compound	symmetry	method	formation energy [eV per atom]
La4SnP	P4/mmm, #123	MS1	-0.75